According to DFT (r2SCAN), La4N2S3 (space group Pnnm, No. 58) (T = 300 K) has a 50% quantile of the κ_L-weighted phonon frequency distribution for a 100 nm grain size of 62 cm⁻¹ and a 90% quantile of the κ_L-weighted phonon frequency distribution for a 100 nm grain size of 197 cm⁻¹.